Computed values

HSE06 + one-dimensional multiphonon theory gives Pd_Hf in monoclinic HfO₂ (P2₁/c, no. 14) (overall spin moment 1 μB when the defect charge is -1, 0 μB when it is -2, metastable arrangement when it is -1) (remark: the carrier changes its orbital on the way; the host also self-traps holes; from an extrapolated curve; other routes probably dominate; near or past the s-wave limit, so it only shows fast capture; such values missed their lab check badly, and real capture can be far faster) a direct multiphonon capture cross-section at 300 K (hole capture at charge -2) of 5e-15 cm², a direct multiphonon capture cross-section at 450 K (hole capture at charge -2) of 9e-15 cm², a direct multiphonon capture coefficient at 300 K (hole capture at charge -2) of 3.3e-08 cm³/s and an activation energy of the capture cross-section near 300 K (hole capture at charge -2) of 0.03 eV. HISS + one-dimensional multiphonon theory with HSE06 coupling gives C on O's site next to interstitial H in beta-Ga2O3 (C2/m) (on the O site with 3 Ga neighbours at a mean 1.91 Å, net spin 1 μB at charge 0 and 0 μB at charge -1) (remark: one charge is never the lowest (negative U); the host also self-traps holes; from an extrapolated curve; other routes probably dominate; such values missed their lab check badly, and real capture can be far faster) a direct multiphonon capture cross-section at 300 K (hole capture at charge -1) of 8.6e-22 cm². r2SCAN + one-dimensional multiphonon theory with HSE06 coupling predicts that Taᵢ in zinc-blende GaAs (μ_tot(q = +2) = 3 μB, μ_tot(q = +1) = 2 μB) (remark: from an extrapolated curve; other routes probably dominate; such values missed their lab check badly, and real capture can be far faster) has a direct multiphonon capture cross-section at 300 K (electron capture at charge +2) of 3.5e-15 cm². HSE06 + one-dimensional multiphonon theory gives Ni_Ti in anatase TiO₂ (μ_tot(q = 0) = 0 μB, μ_tot(q = -1) = 1 μB) (remark: the same atoms are lower as another defect; the host also self-traps holes; other routes probably dominate; such values missed their lab check badly, and real capture can be far faster) a direct multiphonon capture cross-section at 300 K (hole capture at charge -1) of 1.8e-17 cm², a direct multiphonon capture cross-section at 150 K (hole capture at charge -1) of 3.5e-17 cm², a direct multiphonon capture cross-section at 450 K (hole capture at charge -1) of 1.2e-17 cm², a direct multiphonon capture coefficient at 300 K (hole capture at charge -1) of 1.7e-10 cm³/s and an activation energy of the capture cross-section near 300 K (hole capture at charge -1) of -0.03 eV. HISS + one-dimensional multiphonon theory with HSE06 coupling predicts that Ir_Al in wurtzite AlN (P6₃mc, no. 186) (μ_tot(q = 0) = 2 μB, μ_tot(q = -1) = 3 μB) (remark: depends on where the coupling is taken; such values missed their lab check badly, and real capture can be far faster) has a direct multiphonon capture cross-section at 300 K (electron capture at charge 0) of 8.8e-22 cm². HISS + one-dimensional multiphonon theory with HSE06 coupling predicts that Co_Si in β-SiC (overall spin moment 1 μB when the defect charge is 0, 2 μB when it is -1, metastable arrangement when it is -1) (remark: from an extrapolated curve; other routes probably dominate; such values missed their lab check badly, and real capture can be far faster) has a direct multiphonon capture cross-section at 300 K (hole capture at charge -1) of 1.3e-19 cm². r2SCAN + one-dimensional multiphonon theory with HSE06 coupling predicts that Ni_B in c-BN (μ_tot(q = 0) = 3 μB, μ_tot(q = -1) = 2 μB) (remark: from an extrapolated curve; other routes probably dominate; such values missed their lab check badly, and real capture can be far faster) has a direct multiphonon capture cross-section at 300 K (electron capture at charge 0) of 2e-24 cm². HISS + one-dimensional multiphonon theory with HSE06 coupling predicts that Bi_Ge–As_Ge in Ge-I (μ_tot(q = +2) = 0 μB, μ_tot(q = +1) = 1 μB) (remark: one charge is never the lowest (negative U); the pair isn't bound at some charges; from an extrapolated curve; other routes probably dominate; such values missed their lab check badly, and real capture can be far faster) has a direct multiphonon capture cross-section at 300 K (electron capture at charge +2) of 1.2e-17 cm². DD-r2SCAN + one-dimensional multiphonon theory with HSE06 coupling predicts that As_In in zinc-blende InP (F4̄3m, no. 216) (μ_tot(q = +2) = 0 μB, μ_tot(q = +1) = 1 μB) (remark: from an extrapolated curve; other routes probably dominate; such values missed their lab check badly, and real capture can be far faster) has a direct multiphonon capture cross-section at 300 K (electron capture at charge +2) of 3.1e-17 cm². HISS + one-dimensional multiphonon theory with HSE06 coupling predicts that V_In–Mg_Zn in InGaZnO₄ (P2/m, no. 10) (cation-ordered structure, In site coordinated by 6 O, average distance 2.19 Å, total magnetic moment 1 μB for q = 0 and 2 μB for q = -1, metastable configuration for q = 0) (remark: the same atoms are lower as another defect; may be a broken-symmetry spin state; the pair isn't bound at some charges; from an extrapolated curve; near or past the s-wave limit, so it only shows fast capture; such values missed their lab check badly, and real capture can be far faster) has a direct multiphonon capture cross-section at 300 K (hole capture at charge -1) of 1.6e-13 cm². DD-r2SCAN + one-dimensional multiphonon theory with HSE06 coupling gives N on O's site in cubic Y2O3 (Ia-3) (net spin 1 μB at charge +2 and 0 μB at charge +1) (remark: one charge is never the lowest (negative U); the spin is unsure; the host also self-traps holes; such values missed their lab check badly, and real capture can be far faster) a direct multiphonon capture cross-section at 300 K (hole capture at charge +1) of 1.4e-23 cm². HISS + one-dimensional multiphonon theory with HSE06 coupling predicts that V_Sc in cubic Sc₂O₃ (Ia3̄, no. 206) (Sc site with 6 O ligands, mean bond length 2.12 Å, net spin moment 1 μB when the charge is +2 and 0 μB when it is +1) (remark: the same atoms are lower as another defect; the spin is unsure; may be a broken-symmetry spin state; such values missed their lab check badly, and real capture can be far faster) has a direct multiphonon capture cross-section at 300 K (hole capture at charge +1) of 1.4e-17 cm². HISS + one-dimensional multiphonon theory with HSE06 coupling gives Cu on Mg's site in MgO (Fm-3m) (net spin 1 μB at charge 0 and 0 μB at charge -1) (remark: such values missed their lab check badly, and real capture can be far faster) a direct multiphonon capture cross-section at 300 K (electron capture at charge 0) of 6e-20 cm². HSE06 + one-dimensional multiphonon theory predicts that Re_Cd in sphalerite-type CdTe (overall spin moment 4 μB when the defect charge is +1, 5 μB when it is 0, metastable arrangement when it is +1) (remark: from an extrapolated curve; other routes probably dominate; such values missed their lab check badly, and real capture can be far faster) has a direct multiphonon capture cross-section at 300 K (electron capture at charge +1) of 8.6e-22 cm², a direct multiphonon capture cross-section at 150 K (electron capture at charge +1) of 1.7e-24 cm², a direct multiphonon capture cross-section at 450 K (electron capture at charge +1) of 7.9e-21 cm², a direct multiphonon capture coefficient at 300 K (electron capture at charge +1) of 3.2e-14 cm³/s and an activation energy of the capture cross-section near 300 K (electron capture at charge +1) of 0.17 eV. DD-r2SCAN + one-dimensional multiphonon theory with HSE06 coupling predicts that As_Si–Al_Si in α-quartz SiO₂ (P3₂21, no. 154) (μ_tot(q = -1) = 1 μB, μ_tot(q = -2) = 0 μB) (remark: one charge is never the lowest (negative U); the pair isn't bound at some charges; the repulsion is overstated; such values missed their lab check badly, and real capture can be far faster) has a direct multiphonon capture cross-section at 300 K (electron capture at charge -1) of 1.5e-20 cm². DD-r2SCAN + one-dimensional multiphonon theory with HSE06 coupling gives Bi on La's site in hexagonal La2O3 (P-3m1) (net spin 0 μB at charge 0 and 1 μB at charge -1, in a metastable form at charge 0) (remark: one charge is never the lowest (negative U); from an extrapolated curve; other routes probably dominate; such values missed their lab check badly, and real capture can be far faster) a direct multiphonon capture cross-section at 300 K (electron capture at charge 0) of 7e-17 cm².